Calculations on trigonal AlInNSb (space group P3m1) with PET-OMat-S (machine-learned potential) yield a Voigt–Reuss–Hill shear modulus of 18.79 GPa, an E$_{Hill}$ of 51.40 GPa, a C$_{11}$ of 86.69 GPa, a C$_{12}$ of 58.67 GPa, a C$_{13}$ of 40.69 GPa and a C$_{33}$ of 130.6 GPa.

Calculations on V2W (space group C2/m) with SevenNet-l3i5 (machine-learned potential) yield a Voigt–Reuss–Hill shear modulus of 41.16 GPa, an E$_{Hill}$ of 116.5 GPa, a ν$_{VRH}$ of 0.415, a longitudinal sound velocity v$_{l}$ (polycrystalline) of 5.055 km s⁻¹, a shear sound speed (polycrystalline) of 1.929 km s⁻¹ and a Θ$_{D}$ (elastic) of 268.4 K.

Calculations on hexagonal AlInO$_{2}$ (space group P6$_{3}$/mmc) with GGA-PBEsol yield a Voigt–Reuss–Hill shear modulus of 94.76 GPa, an E$_{Hill}$ of 237.3 GPa, a C$_{11}$ of 317.2 GPa, a C$_{12}$ of 88.33 GPa, a C$_{13}$ of 46.09 GPa and a C$_{33}$ of 446.9 GPa.

With rigid-ion Morse (force field), we obtain for orthorhombic ZnCa$_{2}$O$_{3}$ (space group Immm) a Voigt–Reuss–Hill shear modulus of 65.41 GPa, an E$_{Hill}$ of 167.7 GPa, a ν$_{VRH}$ of 0.282, a longitudinal sound velocity v$_{l}$ (polycrystalline) of 7.000 km s⁻¹, a shear sound speed (polycrystalline) of 3.857 km s⁻¹ and a Θ$_{D}$ (elastic) of 556.2 K.

Calculations on cubic Ga$_{2}$MgCa (space group Fm$\bar{3}$m) with SevenNet-l3i5 (machine-learned potential) yield a Voigt–Reuss–Hill shear modulus of 20.16 GPa, an E$_{Hill}$ of 53.43 GPa, a C$_{11}$ of 68.42 GPa, a C$_{12}$ of 42.28 GPa, a C$_{44}$ of 26.95 GPa and a ν$_{VRH}$ of 0.325.

With MACE-MPA-0 (machine-learned potential), we obtain for LuSb2O4Cl (space group P4/mmm) a Voigt–Reuss–Hill shear modulus of 46.36 GPa, an E$_{Hill}$ of 117.6 GPa, a C$_{11}$ of 187.6 GPa, a C$_{12}$ of 101.2 GPa, a C$_{13}$ of 34.78 GPa and a C$_{33}$ of 105.1 GPa.

Calculations on orthorhombic HgCs$_{2}$I (space group Cmcm) with PET-OMat-S (machine-learned potential) yield a Voigt–Reuss–Hill shear modulus of 2.86 GPa, an E$_{Hill}$ of 7.30 GPa, a ν$_{VRH}$ of 0.274, a longitudinal sound velocity v$_{l}$ (polycrystalline) of 1.491 km s⁻¹, a shear sound speed (polycrystalline) of 0.831 km s⁻¹ and a Θ$_{D}$ (elastic) of 70.61 K.

Calculations on monoclinic VTaTi$_{2}$C$_{4}$ (space group P2/m) with PET-OMat-S (machine-learned potential) yield a Voigt–Reuss–Hill shear modulus of 178.1 GPa, an E$_{Hill}$ of 438.1 GPa, a ν$_{VRH}$ of 0.230, a longitudinal sound velocity v$_{l}$ (polycrystalline) of 8.144 km s⁻¹, a shear sound speed (polycrystalline) of 4.823 km s⁻¹ and a Θ$_{D}$ (elastic) of 733.8 K.

Calculations on rhombohedral In$_{2}$MgGeO$_{6}$ (space group R$\bar{3}$) with SevenNet-l3i5 (machine-learned potential) yield a Voigt–Reuss–Hill shear modulus of 74.42 GPa, an E$_{Hill}$ of 186.7 GPa, a C$_{11}$ of 273.2 GPa, a C$_{12}$ of 108.0 GPa, a C$_{13}$ of 50.42 GPa and a C$_{33}$ of 202.9 GPa.

With MACE-MPA-0 (machine-learned potential), we obtain for Ca3ZnO4 (space group Cmmm) a Voigt–Reuss–Hill shear modulus of 48.33 GPa, an E$_{Hill}$ of 126.6 GPa, a ν$_{VRH}$ of 0.309, a longitudinal sound velocity v$_{l}$ (polycrystalline) of 6.660 km s⁻¹, a shear sound speed (polycrystalline) of 3.500 km s⁻¹ and a Θ$_{D}$ (elastic) of 493.9 K.

Calculations on monoclinic InAgSr (space group C2/m) with PET-OMat-S (machine-learned potential) yield a Voigt–Reuss–Hill shear modulus of 13.82 GPa, an E$_{Hill}$ of 36.98 GPa, a ν$_{VRH}$ of 0.338, a longitudinal sound velocity v$_{l}$ (polycrystalline) of 3.059 km s⁻¹, a shear sound speed (polycrystalline) of 1.513 km s⁻¹ and a Θ$_{D}$ (elastic) of 165.6 K.

Calculations on trigonal InCdRbBr$_{6}$ (space group P312) with PET-OMAD-S (machine-learned potential) yield a Voigt–Reuss–Hill shear modulus of 4.48 GPa, an E$_{Hill}$ of 11.84 GPa, a C$_{11}$ of 29.28 GPa, a C$_{12}$ of 14.35 GPa, a C$_{13}$ of 9.04 GPa and a C$_{33}$ of 7.54 GPa.

Calculations on monoclinic Sc$_{2}$ZnLi$_{2}$Se$_{4}$S (space group Cm) with GGA-PBEsol yield a Voigt–Reuss–Hill shear modulus of 9.94 GPa, an E$_{Hill}$ of 27.43 GPa, a highest Γ-point phonon frequency of the simulation cell of 382.3 cm⁻¹, a ν$_{VRH}$ of 0.381, a longitudinal sound velocity v$_{l}$ (polycrystalline) of 3.815 km s⁻¹ and a shear sound speed (polycrystalline) of 1.676 km s⁻¹.

Calculations on H-lanthanum orthoborate with GGA-PBEsol yield a Voigt–Reuss–Hill shear modulus of 44.53 GPa, an E$_{Hill}$ of 117.8 GPa, a ν$_{VRH}$ of 0.322, a longitudinal sound velocity v$_{l}$ (polycrystalline) of 5.703 km s⁻¹ and a shear sound speed (polycrystalline) of 2.920 km s⁻¹.

With PET-OMat-S (machine-learned potential), we obtain for tetragonal La$_{5}$Te (space group P4/mmm) a Voigt–Reuss–Hill shear modulus of 15.72 GPa, an E$_{Hill}$ of 40.14 GPa, a C$_{11}$ of 62.36 GPa, a C$_{12}$ of 11.77 GPa, a C$_{13}$ of 25.21 GPa and a C$_{33}$ of 30.42 GPa.

Calculations on tetragonal Cu$_{2}$MgGeTe$_{4}$ (space group I$\bar{4}$2m) with GGA-PBEsol yield a Voigt–Reuss–Hill shear modulus of 19.20 GPa, an E$_{Hill}$ of 51.23 GPa, a C$_{11}$ of 68.22 GPa, a C$_{12}$ of 45.24 GPa, a C$_{13}$ of 42.80 GPa and a C$_{33}$ of 65.66 GPa.

With Stillinger-Weber (force field), we obtain for rhombohedral Hg$_{3}$CdSTe$_{3}$ (space group R3m) a Voigt–Reuss–Hill shear modulus of 17.58 GPa, an E$_{Hill}$ of 46.90 GPa, a C$_{11}$ of 72.92 GPa, a C$_{12}$ of 36.39 GPa, a C$_{13}$ of 32.63 GPa and a C$_{33}$ of 74.33 GPa.

Calculations on monoclinic Se$_{2}$F (space group C2/m) with rVV10 yield a Voigt–Reuss–Hill shear modulus of 18.20 GPa, an E$_{Hill}$ of 48.55 GPa and a ν$_{VRH}$ of 0.334.

Calculations on InGa5As6 (space group P3m1) with MACE-MPA-0+D3(BJ) (machine-learned potential) yield a Voigt–Reuss–Hill shear modulus of 30.40 GPa, an E$_{Hill}$ of 79.52 GPa, a C$_{11}$ of 110.5 GPa, a C$_{12}$ of 53.47 GPa, a C$_{13}$ of 36.64 GPa and a C$_{33}$ of 148.0 GPa.

With GGA-PBEsol, we obtain for trigonal InSnRbBr$_{6}$ (space group P312) a Voigt–Reuss–Hill shear modulus of 3.16 GPa, an E$_{Hill}$ of 8.65 GPa, a C$_{11}$ of 21.27 GPa, a C$_{12}$ of 15.87 GPa, a C$_{13}$ of 8.42 GPa and a C$_{33}$ of 8.91 GPa.

With EAM (force field), we obtain for trigonal Al$_{9}$CuTi$_{2}$ (space group P$\bar{3}$m1) a Voigt–Reuss–Hill shear modulus of 29.10 GPa, an E$_{Hill}$ of 76.79 GPa, a C$_{11}$ of 113.6 GPa, a C$_{12}$ of 51.26 GPa, a C$_{13}$ of 46.68 GPa and a C$_{33}$ of 120.7 GPa.

Calculations on tetragonal AgCuBeGeSe$_{4}$ (space group I$\bar{4}$) with PET-OMat-S (machine-learned potential) yield a Voigt–Reuss–Hill shear modulus of 23.99 GPa, an E$_{Hill}$ of 63.25 GPa, a highest Γ-point phonon frequency of the simulation cell of 455.8 cm⁻¹, an enthalpy of mixing ΔH$_{mix}$ from the I$\bar{4}$2m end members BeCu$_{2}$GeSe$_{4}$ and BeAg$_{2}$GeSe$_{4}$ of 12.42 meV per atom, a ν$_{VRH}$ of 0.318 and a longitudinal sound velocity v$_{l}$ (polycrystalline) of 4.122 km s⁻¹.

With PET-MAD-S 1.6 (machine-learned potential), we obtain for MoTa4NbC6 (space group P3m1) a Voigt–Reuss–Hill shear modulus of 134.9 GPa, an E$_{Hill}$ of 345.1 GPa, a C$_{11}$ of 431.1 GPa, a C$_{12}$ of 149.4 GPa, a C$_{13}$ of 202.0 GPa and a C$_{33}$ of 376.5 GPa.

Calculations on orthorhombic Mg$_{2}$BeO$_{3}$ (space group Imm2) with PET-OMat-S (machine-learned potential) yield a Voigt–Reuss–Hill shear modulus of 63.32 GPa, an E$_{Hill}$ of 164.0 GPa, a ν$_{VRH}$ of 0.295, a longitudinal sound velocity v$_{l}$ (polycrystalline) of 8.782 km s⁻¹, a shear sound speed (polycrystalline) of 4.735 km s⁻¹ and a Θ$_{D}$ (elastic) of 722.1 K.

Calculations on orthorhombic Ir$_{5}$W$_{3}$ (space group Amm2) with MACE-MPA-0 (machine-learned potential) yield a Voigt–Reuss–Hill shear modulus of 192.5 GPa, an E$_{Hill}$ of 496.3 GPa, a ν$_{VRH}$ of 0.289, a longitudinal sound velocity v$_{l}$ (polycrystalline) of 5.535 km s⁻¹, a shear sound speed (polycrystalline) of 3.015 km s⁻¹ and a Θ$_{D}$ (elastic) of 407.6 K.

With GFN1-xTB (tight binding), we obtain for orthorhombic In$_{3}$P$_{2}$As (space group Imm2) a Voigt–Reuss–Hill shear modulus of 21.26 GPa, an E$_{Hill}$ of 57.27 GPa, a ν$_{VRH}$ of 0.347, a calculated Vickers hardness (empirical relation) of 3.210 GPa, a longitudinal sound velocity v$_{l}$ (polycrystalline) of 4.288 km s⁻¹ and a shear sound speed (polycrystalline) of 2.076 km s⁻¹.

Calculations on ScSn2NbO6 (space group Amm2) with PET-OMAD-S (machine-learned potential) yield a Voigt–Reuss–Hill shear modulus of 42.16 GPa, an E$_{Hill}$ of 110.6 GPa, a ν$_{VRH}$ of 0.311, a longitudinal sound velocity v$_{l}$ (polycrystalline) of 5.197 km s⁻¹, a shear sound speed (polycrystalline) of 2.719 km s⁻¹ and a Θ$_{D}$ (elastic) of 378.2 K.

Calculations on rhombohedral Sn$_{9}$Si (space group R3m) with PET-OMat-S (machine-learned potential) yield a Voigt–Reuss–Hill shear modulus of 20.54 GPa, an E$_{Hill}$ of 51.98 GPa, a C$_{11}$ of 68.01 GPa, a C$_{12}$ of 24.30 GPa, a C$_{13}$ of 18.29 GPa and a C$_{33}$ of 74.98 GPa.

With PET-OMat-S (machine-learned potential), we obtain for tetragonal AuNbTiHf (space group P4mm) a Voigt–Reuss–Hill shear modulus of 43.35 GPa, an E$_{Hill}$ of 117.5 GPa, a C$_{11}$ of 167.9 GPa, a C$_{12}$ of 135.4 GPa, a C$_{13}$ of 107.0 GPa and a C$_{33}$ of 178.5 GPa.

Calculations on tetragonal InTlCuAgSe$_{4}$ (space group I$\bar{4}$) with PET-OMat-S (machine-learned potential) yield a Voigt–Reuss–Hill shear modulus of 16.38 GPa, an E$_{Hill}$ of 43.89 GPa, a highest Γ-point phonon frequency of the simulation cell of 195.1 cm⁻¹, an enthalpy of mixing ΔH$_{mix}$ from the I$\bar{4}$2m end members AgCuIn$_{2}$Se$_{4}$ and AgCuTl$_{2}$Se$_{4}$ of -0.110 meV per atom, a ν$_{VRH}$ of 0.340 and a longitudinal sound velocity v$_{l}$ (polycrystalline) of 3.341 km s⁻¹.

Calculations on CsGeTlCl6 (space group P312) with GGA-PBEsol yield a Voigt–Reuss–Hill shear modulus of 2.73 GPa, an E$_{Hill}$ of 7.67 GPa, a C$_{11}$ of 20.75 GPa, a C$_{12}$ of 16.72 GPa and a C$_{13}$ of 10.22 GPa.

With PET-OMAD-S (machine-learned potential), we obtain for tetragonal VTaSi$_{2}$As$_{2}$ (space group P4mm) a Voigt–Reuss–Hill shear modulus of 106.0 GPa, an E$_{Hill}$ of 259.2 GPa, a C$_{11}$ of 256.3 GPa, a C$_{12}$ of 113.6 GPa, a C$_{13}$ of 89.27 GPa and a C$_{33}$ of 308.5 GPa.